Calculated properties

r2SCAN+rVV10 predicts that AlSnO2 (space group P21/c) has an E_f of -2.42 eV atom⁻¹.

r²SCAN gives triclinic Ga2Hf2N (space group P1) an E_f of -0.99 eV atom⁻¹.

r2SCAN+U predicts that cubic O7V2Y2 (space group Fd-3m) has an E_f of -3.21 eV atom⁻¹.

r²SCAN predicts that MgInO2 (space group Pmmn) has an E_f of -2.22 eV atom⁻¹.

r2SCAN+U predicts that rhombohedral BiCdFeO6Sr (space group R3) has an E_f of -1.73 eV atom⁻¹.

r²SCAN gives triclinic F3InTa (space group P1) an E_f of -2.47 eV atom⁻¹.

r2SCAN+U+rVV10 predicts that orthorhombic CdGeMnO4 (space group Pnma) has an E_f of -1.81 eV atom⁻¹.

r2SCAN+U gives Ti2Ge2O5 (space group P21) an E_f of -2.44 eV atom⁻¹.